Computed values

With LAK with a full core hole on r2SCAN geometries, we obtain for a random O atom in amorphous oxide with a metal composition of In:Ga:Zn = 2:1:1 (defectless) (remark: such values missed their lab check; a learned potential made the glass) a centroid of the O K-edge absorption (over 528 to 548 eV, with 1 eV broadening, calibrated to ZnO's measured peak, mean over the 5 sites where it's bonded to 4 In) of 538.25 eV and a centroid of the O K-edge absorption (over 528 to 548 eV, with 1 eV broadening, calibrated to ZnO's measured peak, mean over the 3 sites where it's bonded to 1 In and 2 Ga) of 538.61 eV.
With ωB97M-V//ωB97X-D3(BJ), we obtain for the reactant complex of the gas-phase protolysis Rh(Me-amd)(CO)2 + HCl → RhCl(CO)2 + HMe-amd (singlet; HMe-amd: N,N'-dimethylacetamidine, Me-amd: N,N'-dimethylacetamidinate) (remark: not checked against measurements) an enthalpy at 298 K relative to the separated reactants of -30.9 kJ/mol.
Calculations on the Σ5 (210)[001] symmetric tilt grain boundary in fcc Au with PBEsol+SOC + Landauer transport (remark: the same calculation in r2SCAN missed its lab check) yield a specific resistance of 0.316 fΩ m², a mean electron reflection probability of 22.0 % and a Landauer conductance per area of 0.6969 ×10¹⁵ S/m².
Calculations on the reaction O-H* + RuCp2 → O-Ru(C5H5)* + CpH (RuCp2 = bis(cyclopentadienyl)ruthenium) on hydroxylated m-ZrO₂(1̄11) surface (4.5 bridging OH/nm²) (A = 1.33 nm² per cell) with r2SCAN+rVV10 yield a zero-point correction to the transition-state energy (relative to the separated reactants) of -0.03 eV.
With rev-vdW-DF2//r2SCAN+rVV10, we obtain for SiH3(NMe2) adsorbed on Ge(100)-(2×1), with one OH and one H on each dimer, and every OH on the same side of the row (coverage 0.78 per nm², reacted: SiC2H10NO (with OH from the surface, on Ge)) (remark: not checked against measurements; other products may be lower) a reactive adsorption energy from the gas (negative if exothermic) of -0.78 eV.
Calculations on the etch step *RuO + *O → RuO2(g) (the Ru is an adatom, and takes O from the terrace) on Ru(0001) with a terrace O coverage of 8.9 nm⁻² (surface area of 1.01 nm² per cell) with r2SCAN+rVV10 yield a zero-point correction to the activation barrier of -0.03 eV.
Calculations on the gas-phase reaction WO2Cl2 → WOCl2 + O with r2SCAN+rVV10//PBE0-D3(BJ) (remark: not checked against measurements; a ground state's spin is unsure) yield a reaction enthalpy at 298 K of 703.3 kJ/mol.
With r2SCAN with HSE06 band edges, we obtain for Mo at an interstitial site in ferroelectric lithium metaniobate (remark: a lower state may be missing; less sure for a partly filled d or f shell; an unsure finite-size correction; a charge may not be stable; the host's gap is unsure; the guest may have taken a host atom's site) a transition level above valence band (+6/+5) of 2.69 eV, a transition level below conduction band (+6/+5) of 2.34 eV, a transition level above valence band (+5/+4) of 2.89 eV and a transition level below conduction band (+5/+4) of 2.14 eV.